Task: estimate the r2SCAN+rVV10 result for trigonal BaMg2P2 (space group P-3m1, no. 164) (calculated at 300 K).
Answer: frequency below which heat is carried in 100 nm grains (50%) 88 cm-1 and frequency below which heat is carried in 100 nm grains (90%) 214 cm-1

Q: What does r2SCAN+U give for monoclinic Ca2TaMoO6 (space group P21/c, no. 14) (calculated at 300 K)?
A: The frequency below which heat is carried in 100 nm grains (50%) is 84 cm-1 and the frequency below which heat is carried in 100 nm grains (90%) is 291 cm-1.

Q: What does r2SCAN+U+rVV10 give for monoclinic FeBAs2O6 (space group C2/c, no. 15) (calculated at 300 K)?
A: The frequency below which heat is carried in 100 nm grains (50%) is 66 cm-1 and the frequency below which heat is carried in 100 nm grains (90%) is 250 cm-1.

Q: What does r2SCAN give for ZnGeF6 (space group P-31c) (at 600 K)?
A: The frequency below which heat is carried in 100 nm grains (50%) is 68 cm-1 and the frequency below which heat is carried in 100 nm grains (90%) is 230 cm-1.